## orthorhombic YGe3(110) slab (Cmcm), film 3.9 angstroms in thickness
r²SCAN results
surface energy per unit area: 0.99 J m-2

## orthorhombic Pt2Ta(001) slab (Pnma), film 17.0 angstroms in thickness
r2SCAN+D3(BJ) results
surface energy per unit area: 2.77 J m-2

## Pd3Ag4 (Immm), (100) surface, 7.0 Å film
LDA results
remark: doubtful: it includes the strain energy of another functional's geometry
surface energy per unit area: 1.69 J m-2

## tetragonal PdMn2Hf3(101) slab (P4/mmm), film 9.0 angstroms in thickness
r²SCAN results
surface energy per unit area: 1.87 J m-2

## cubic Ni2As(111) slab (Fm-3m), film 15.6 angstroms in thickness
r²SCAN results
surface energy per unit area: 0.95 J m-2

## monoclinic Ga3P2As(010) slab (Cc), film 17.5 angstroms in thickness
r2SCAN+D4 results
surface energy per unit area: 0.97 J m-2

## orthorhombic PtTiGe2(010) slab (Pmc21), film 6.4 angstroms in thickness
r²SCAN results
surface energy per unit area: 1.41 J m-2

## FeB-type ZrGe(001) slab, film 8.1 angstroms in thickness
LDA results
remark: doubtful: it includes the strain energy of another functional's geometry
surface energy per unit area: 1.62 J m-2

## tetragonal CuBaSi(100) slab (P4/nmm), film 4.2 angstroms in thickness
rVV10 results
remark: doubtful: it includes the strain energy of another functional's geometry
surface energy per unit area: 0.77 J m-2

## Tl2HfSe3 (P21/m), (010) surface, 4.0 Å film
LDA results
remark: doubtful: it includes the strain energy of another functional's geometry
surface energy per unit area: 0.41 J m-2

## orthorhombic SnCuNb(010) slab (Pnma), film 3.9 angstroms in thickness
HSE06 results
remark: doubtful: it includes the strain energy of another functional's geometry
surface energy per unit area: 1.45 J m-2

## hexagonal Zn2IrGe(0001) slab (P63/mmc), film 16.4 angstroms in thickness
LDA+SOC results
surface energy per unit area: 1.30 J m-2

## tetragonal CsIF(001) slab (I4/mmm), film 10.5 angstroms in thickness
CHGNet 0.3.0+D3(BJ) (machine-learned potential) results
surface energy per unit area: 0.44 J m-2

## rhombohedral Y3C(11-20) slab (R-3m), film 8.9 angstroms in thickness
r²SCAN results
surface energy per unit area: 1.24 J m-2

## monoclinic CuAl2(010) slab (P21/m), film 7.0 angstroms in thickness
r²SCAN results
surface energy per unit area: 1.08 J m-2

## monoclinic BiMgS2Br(100) slab (C2/m), film 12.6 angstroms in thickness
r²SCAN results
surface energy per unit area: 0.39 J m-2

## orthorhombic InCaClBr2(100) slab (Cmcm), film 8.5 angstroms in thickness
HISS results
remark: doubtful: it includes the strain energy of another functional's geometry
surface energy per unit area: 0.26 J m-2

## rhombohedral Al4RhIr2Ti(11-20) slab (R-3m), film 4.3 angstroms in thickness
HISS results
remark: not the ground state; doubtful: it includes the strain energy of another functional's geometry
surface energy per unit area: 1.93 J m-2

## tetragonal Au2CaSr2(100) slab (P4/mbm), film 12.1 angstroms in thickness
MS-PBEl results
remark: doubtful: it includes the strain energy of another functional's geometry
surface energy per unit area: 0.59 J m-2

## CoCr2Se4 (C2/m), (001) surface, 5.4 Å film
PBEsol results
remark: doubtful: the cells may differ in a second way, such as a distortion that only some of them made, so their differences needn't come from the stated change
surface energy per unit area: 0.90 J m-2

## hexagonal RuB(10-10) slab (P63/mmc), film 7.4 angstroms in thickness
r²SCAN results
surface energy per unit area: 2.26 J m-2

## trigonal Co5Fe(10-10) slab (P-3m1), film 10.2 angstroms in thickness
PET-OMat-S (machine-learned potential) results
remark: doubtful: the cells may differ in a second way, such as a distortion that only some of them made, so their differences needn't come from the stated change
surface energy per unit area: 2.42 J m-2

## monoclinic HgGeSe(010) slab (P21/m), film 7.9 angstroms in thickness
LDA results
remark: doubtful: it includes the strain energy of another functional's geometry
surface energy per unit area: 0.41 J m-2

## orthorhombic IrRu(001) slab (Pmma), film 14.1 angstroms in thickness
r2SCAN+rVV10 results
remark: doubtful: it includes the strain energy of another functional's geometry
surface energy per unit area: 3.31 J m-2

## wurtsalt ZnZrN2 (P3m1), (11-20) surface, 6.5 Å film
r²SCAN results
surface energy per unit area: 1.54 J m-2

## rhombohedral Rh4Ir(10-11) slab (R-3m), film 6.9 angstroms in thickness
N12 results
remark: doubtful: it includes the strain energy of another functional's geometry
surface energy per unit area: 2.71 J m-2

## tetragonal Be2CaN2(100) slab (I4/mcm), film 11.1 angstroms in thickness
PET-OMat-S+D3(BJ) (machine-learned potential) results
surface energy per unit area: 2.92 J m-2

## monoclinic ZrMg2O4(010) slab (C2/m), film 8.3 angstroms in thickness
HSE06 results
surface energy per unit area: 1.50 J m-2

## tetragonal Ni2PdCo(110) slab (P4/mmm), film 9.1 angstroms in thickness
PET-OMat-S (machine-learned potential) results
surface energy per unit area: 1.99 J m-2

## tetragonal Ga4V2Sc(101) slab (I4/mmm), film 16.0 angstroms in thickness
r²SCAN results
surface energy per unit area: 1.66 J m-2

## monoclinic Zr2Hf5N2(010) slab (C2/m), film 6.6 angstroms in thickness
PBEsol results
surface energy per unit area: 1.79 J m-2

## TiPd4 (I4/m), (110) surface, 13.1 Å film
WC results
remark: doubtful: it includes the strain energy of another functional's geometry
surface energy per unit area: 1.95 J m-2